Compound, Space group, System, Functional, Remark, Result
tetragonal Mg8In, #139, -, WC, -, "near-Fermi-level density of states (DOS, window half-width ≈ 0.2 eV) 0.397 states/eV per atom"
In3BN2P2, P-4m2, -, PBEsol+D3, -, "near-Fermi-level density of states (DOS, window half-width ≈ 0.2 eV) 0.116 states/eV per atom"
cubic TiPdNiSn, #216, -, r2SCAN+rVV10, -, "near-Fermi-level density of states (DOS, window half-width ≈ 0.2 eV) 0.598 states/eV per atom; average v_F 3.545 10⁵ m/s"
hexagonal RhPd, #187, -, PBEsol+SOC, -, "near-Fermi-level density of states (DOS, window half-width ≈ 0.2 eV) 2.043 states/eV per atom"
monoclinic Cu2HgPbSSe3, #8, on the lattice of Cu2HgGeSSe3, DFT-LDA, -, "near-Fermi-level density of states (DOS, window half-width ≈ 0.2 eV) 0.179 states/eV per atom"
orthorhombic ZrTa3Al2, #42, -, WC, -, "near-Fermi-level density of states (DOS, window half-width ≈ 0.2 eV) 0.500 states/eV per atom"
orthorhombic Ti3MoIr2, #65, -, HISS, -, "near-Fermi-level density of states (DOS, window half-width ≈ 0.2 eV) 0.118 states/eV per atom; G_Hill 142.8 GPa; Young's modulus E in the Hill approximation 360.3 GPa; Poisson's ratio ν_H in the Hill approximation 0.262; longitudinal acoustic velocity (polycrystalline average) 6.138 km s⁻¹; transverse sound velocity v_t of the polycrystalline aggregate 3.487 km s⁻¹"
orthorhombic La2AlSi2, #71, on the lattice of La2InSi2, DFT (PBEsol), -, "near-Fermi-level density of states (DOS, window half-width ≈ 0.2 eV) 0.794 states/eV per atom; direction-averaged Drude plasma frequency 3.279 eV; orientationally averaged ρλ figure of merit 18.21 10⁻¹⁶ Ω m²"
trigonal Rh2In3, #164, -2.4% uniaxial strain along [0001], DFT-LDA, -, "near-Fermi-level density of states (DOS, window half-width ≈ 0.2 eV) 0.639 states/eV per atom; energy difference ΔE with respect to the unstrained lattice 7.867 meV atom⁻¹; applied uniaxial stress (σ > 0 for tension) -5.884 GPa"
orthorhombic La2Zn3Ge, #25, -, SOGGA11, -, "near-Fermi-level density of states (DOS, window half-width ≈ 0.2 eV) 0.950 states/eV per atom"
orthorhombic Ta2NbAsB2, #38, -, HSE12s, doubtful: this method may have relaxed the cell to another structure than the given one, "near-Fermi-level density of states (DOS, window half-width ≈ 0.2 eV) 0.402 states/eV per atom"
tetragonal titanium ditelluride (TiTe2), #139, -, DFT-LDA, -, "near-Fermi-level density of states (DOS, window half-width ≈ 0.2 eV) 1.415 states/eV per atom; spin polarization P close to the Fermi level 82.96 %; largest atomic spin magnetic moment 1.109 Bohr magnetons"
tetragonal ZnSn4SeTe4, #107, -, HSE06 hybrid DFT, -, "near-Fermi-level density of states (DOS, window half-width ≈ 0.2 eV) 0.047 states/eV per atom"
TaAu, P4/mmm, -, MS2, -, "near-Fermi-level density of states (DOS, window half-width ≈ 0.2 eV) 0.669 states/eV per atom; average v_F 6.303 10⁵ m/s"
HfSnSe4, C2/m, -, OFR2, -, "near-Fermi-level density of states (DOS, window half-width ≈ 0.2 eV) 0.218 states/eV per atom"
trigonal ordered Hf1.5Zr0.5Al, #164, -, PBEsol+SOC, -, "near-Fermi-level density of states (DOS, window half-width ≈ 0.2 eV) 0.917 states/eV per atom"
Pd2InAl, Fm-3m, -, DFT (PBEsol), -, "near-Fermi-level density of states (DOS, window half-width ≈ 0.2 eV) 0.321 states/eV per atom; average v_F 10.64 10⁵ m/s; G_Hill 30.60 GPa; Young's modulus E in the Hill approximation 86.10 GPa; single-crystal elastic constant C11 176.8 GPa; single-crystal elastic constant C12 142.8 GPa"
orthorhombic LaNi3Ag2, #65, on the lattice of LaNi3Cu2, DFT (PBEsol), -, "near-Fermi-level density of states (DOS, window half-width ≈ 0.2 eV) 0.544 states/eV per atom; direction-averaged Drude plasma frequency 3.863 eV; orientationally averaged ρλ figure of merit 13.93 10⁻¹⁶ Ω m²"
ZrTiAg2Si4, P4mm, -, r2SCAN meta-GGA, -, "near-Fermi-level density of states (DOS, window half-width ≈ 0.2 eV) 0.384 states/eV per atom"
trigonal HfNbSe3Te, #156, -, r2SCAN meta-GGA, -, "near-Fermi-level density of states (DOS, window half-width ≈ 0.2 eV) 0.497 states/eV per atom"
cubic LaYCu4, #216, on the lattice of LaYRu4, r2SCAN meta-GGA, -, "near-Fermi-level density of states (DOS, window half-width ≈ 0.2 eV) 0.944 states/eV per atom; direction-averaged Drude plasma frequency 3.999 eV; orientationally averaged ρλ figure of merit 10.48 10⁻¹⁶ Ω m²"
trigonal In2Al2AsN3, #156, -, r2SCAN meta-GGA, -, "near-Fermi-level density of states (DOS, window half-width ≈ 0.2 eV) 0.138 states/eV per atom"
FeCo2AlC, P4/mmm, -1% biaxial strain in the (100) plane, r2SCAN meta-GGA, -, "near-Fermi-level density of states (DOS, window half-width ≈ 0.2 eV) 0.406 states/eV per atom; spin polarization P close to the Fermi level -15.18 %; largest atomic spin magnetic moment 2.042 Bohr magnetons; energy difference ΔE with respect to the unstrained lattice 3.026 meV atom⁻¹; average in-plane normal stress (+ tensile, − compressive) -4.877 GPa"
TiP-type ZrAs, P63/mmc, started as P63/mmc, r2SCAN meta-GGA, -, "near-Fermi-level density of states (DOS, window half-width ≈ 0.2 eV) 0.330 states/eV per atom"